When FeCoAg2 in P4mm, no. 99 is calculated with r²SCAN, the density ρ is 9.57 g/cm^3, the ΔE vs. competing phases is 30 meV per atom and the E_coh is 3.86 eV per atom.
We ran r²SCAN+rVV10 on V4SiAs4 in P2_1/m, no. 11 and found that its density ρ is 6.23 g/cm^3, its ΔE vs. competing phases is 74 meV per atom, its E_coh is 4.63 eV per atom and its electronic DOS g(E_F) is 0.31 per eV per atom.
When the (111) W2MnB2 surface in Cmmm, no. 65 is calculated with r²SCAN, the surface energy is 3.02 J/m^2.
When CaCoCrWSe6 in P-1 is calculated with r²SCAN, the density ρ is 5.95 g/cm^3, the ΔE vs. competing phases is 112 meV per atom, the E_coh is 4.18 eV per atom and the electronic DOS g(E_F) is 0.22 per eV per atom.
When NiScGa2S5 in P3m1, no. 156 is calculated with r²SCAN+rVV10, the cell volume per atom is 19.8 Å³/atom.
We ran r²SCAN on YGaMoO6 in P2_1, no. 4 and found that its cell volume per atom is 11.9 Å³/atom.
We ran r²SCAN+DMFT at 600 K with a fixed double counting on D03 FeCo3 (double counting: fixed, kelvin: 600) and found that its minimum of the magnetic-ion character at the VBM and at the CBM (DMFT, 0 if gapless or if the gap is set by a wide band) is 0.00 %.
We ran r²SCAN+U on the (10-11) surface of CuFeF6 in R32 (remark: may be polar) and found that its surface energy is 0.93 J/m^2.
When In3AsS6 in C2, no. 5 is calculated with r²SCAN+rVV10, the cell volume per atom is 22.1 Å³/atom.
We ran r²SCAN on the (11-1) surface of Rb6As2TeSe3S4 in P21/m and found that its surface energy is 0.20 J/m^2.
We ran diffusion Monte Carlo on cohesion (with LDA's fixed nodes) on MgB2C2 in Pnnm, no. 58 and found that its DMC cohesive energy is 5.98 eV per atom.
We ran r²SCAN on RbCeHgO3 in Pmmn and found that its formation enthalpy is -2.28 eV per atom.
When Cr2SnGe in P-3m1 is calculated with r²SCAN, the cell volume per atom is 20.8 Å³/atom.
When GaTc3O12 in R3, no. 146 (NM calculation) is calculated with r²SCAN, the shear modulus is 52.4 GPa and the Young's modulus of elasticity is 124 GPa.
We ran r²SCAN+rVV10 on SbSe3 in C2, no. 5 and found that its formation enthalpy is -0.10 eV per atom.
When the (111) calcium carbide surface in P4_2/mnm, no. 136 is calculated with r²SCAN, the work function φ is 3.07 eV.
We ran r²SCAN on SrCaSc2O5 in P2_12_12_1, no. 19 and found that its cell volume per atom is 14.2 Å³/atom.
We ran diffusion Monte Carlo on cohesion (with LDA's fixed nodes, against r²SCAN) on magnesium oxide and found that its diffusion Monte Carlo correction to the cohesive energy is -0.12 eV per atom.
We ran r²SCAN on ScNbN2 in P63/mmc (no spin) and found that its formation enthalpy is -1.87 eV per atom.
We ran r²SCAN+rVV10 on SnTeS4 in P2/m, no. 10 and found that its total magnetic moment per atom is 0.00 μB per atom.
We ran r²SCAN+rVV10 on MgZn2Be2Te5 in P-4m2, no. 115 and found that its total magnetic moment per atom is 0.00 μB per atom.
We ran r²SCAN on CaAs2P in P-1, no. 2 and found that its density ρ is 4.09 g/cm^3, its ΔE vs. competing phases is 5 meV per atom, its E_coh is 3.50 eV per atom and its electronic DOS g(E_F) is 0.01 per eV per atom.
When FePd6 in C2/m is calculated with r²SCAN, the calculated band gap is 0.00 eV.
We ran HSE06+D3 on BiPtTiO6 in C2 and found that its formation enthalpy is -1.52 eV per atom.
When Ni2MoO6 in P42/mnm is calculated with r²SCAN+U, the largest atom-resolved magnetic moment is 1.10 Bohr magnetons, the magnetization is 0.00 T and the energy gain of the FM state over the most stable alternative spin configuration is -9 meV per magnetic atom.
When Fe3Ge in Immm, no. 71 is calculated with r²SCAN, the calculated band gap is 0.00 eV.
We ran r²SCAN+rVV10 on ScC3Bi4 in R-3m and found that its formation enthalpy is -0.05 eV per atom.
We ran r²SCAN on ZrGaSi2 in Pmmn, no. 59 and found that its formation enthalpy is -0.44 eV per atom.
We ran r²SCAN on ScNi3H in P6_3/mmc, no. 194 and found that its cell volume per atom is 10.5 Å³/atom.
We ran r²SCAN on Si3BN5 in R-3, no. 148 and found that its calculated band gap is 4.80 eV.
We ran r²SCAN+rVV10 on ordered NiTe0.5S0.5 in C2/m, no. 12 and found that its cell volume per atom is 17.1 Å³/atom.
When CsAg(NO3)F in P-6m2, no. 187 is calculated with derived from DFT (r²SCAN), the band gap of the r2SCAN starting point for G0W0 is 2.26 eV.